We ran r²SCAN+D3(BJ)-ATM on C substituting for B in Ba2Pd6BAs (R-3m) (1 in 4) (remark: doubtful: it includes the strain energy of another functional's geometry) and found that its substitution energy is 1.51 eV.
We ran PBEsol on a neutral Hf-site vacancy (V(Hf)) (site 1 of 2) in AlHf4C2Te (P-6m2) (cell size N_atoms = 32) and found that its density of electronic states g(E) within roughly 0.4 eV on either side of the Fermi level is 0.317 states/eV per atom.
When neutral antisite Cr on the Nb sublattice (Cr(Nb)) in NbCrCN (P4/mmm) (cell size N_atoms = 32) is calculated with PBEsol, the average nearest-neighbor outward relaxation at the defect site is -0.056 Å and the maximum host-atom displacement is 0.061 Å.
We ran PET-OMAD-S (machine-learned potential) on AlZnRhIr (F-43m) and found that its incompressibility is 209 GPa.
We ran r²SCAN+SOC on Ga3Y4Mg (P4/mmm) and found that its density of electronic states g(E) within roughly 0.4 eV on either side of the Fermi level is 0.511 states/eV per atom.
When CuHf4Si (P4/mcc) is calculated with HSEsol, the density of electronic states g(E) within roughly 0.4 eV on either side of the Fermi level is 0.722 states/eV per atom.
We ran HSE06 on GaPt2YGe(1 0 0) (P4/nmm) (film 8.3 angstroms in thickness) and found that its computed energy band gap is 0.00 eV.
We ran PBEsol on FrTl2Cl3 (I4/mmm) and found that its hole effective mass (harmonic mean over directions) is 0.710 m_e.